compound, symmetry, system, functional, remark, result, experimental value
gas-phase reaction TaHCl4 → TaCl4 + H, -, -, ωB97M(2)//PBE0-D3(BJ), not checked against measurements, bond dissociation energy at 298 K (as an enthalpy) 245.5 kJ/mol, -
"AlN in the flat-layer P6_3/mmc-type hexagonal structure (planarity imposed), 16.7% of cation sites occupied by In", -, "stress-free, one quasi-random Al40In8N48 cell", r²SCAN+rVV10, not checked against measurements, cell parameter a 3.356 Å; lattice constant c 4.327 Å, -
"one Co atom in Ru(0001) (substitutional site, top surface layer)", -, -, RPBE on rescaled rev-vdW-DF2 geometries, the same calculation in rev-vdW-DF2 missed its lab check on pure metals, "E_sub (Co replacing Ru, vs. solid Ru and FM solid Co) 0.14 eV", -
TiN (titanium nitride), "Fm-3m, no. 225", "(210)-oriented surface, 16.1 Å slab, relaxed in the 1×1 cell, cut between atomic planes 0.95 Å apart, with Ti and N outermost on both sides", r²SCAN, r2SCAN probably overstates the clean faces' magnetism, workfunction 2.82 eV, TiN (Fm-3m): work function 4.7 eV